Computed values

crystal, system, functional, remark, result
amorphous InGaZnO_x (In/Ga/Zn molar ratio 2/2/1), "In atom (bonded to 6 O; 2.79 Å from the defect) at interstitial H (charge -1; as H on metal; nearest metals In at 1.9 Å, In at 2.0 Å, In at 2.8 Å, In at 3.1 Å and In at 3.4 Å)", LAK on r²SCAN geometries, "such values missed their lab check, which had only other elements; a learned potential made the glass; usually not the lowest form at this charge", quadrupole coupling constant C_Q of ¹¹⁵In 98 MHz
3-layer stack of H-MoTe2 in AbA BcB AbA stacking, "sites lettered from the bottom, anions in capitals", HSE06 on r²SCAN+rVV10 geometries, not checked against measurements, change in average atomic-site electrostatic potential from layer 1 to layer 2 (numbered from the bottom up) -40.3 mV; change in average atomic-site electrostatic potential from layer 2 to layer 3 (numbered from the bottom up) 40.3 mV
O atom loss from gas-phase IrO2Br2⁻ to give IrOBr2⁻, -, ωB97M-V//ωB97X-D3(BJ), "not checked against measurements; unsure, as CCSD(T) disagrees", dissociation energy at 0 K 4.28 eV
polar orthorhombic zirconia, "S atom occupying an O lattice site, on the 4a site with 3 Zr + 1 O neighbours at a mean 2.23 Å", r²SCAN with HSE06 band edges, a further charge may be stable, highest thermodynamically stable charge state 4 e; lowest thermodynamically stable charge state 0.00 e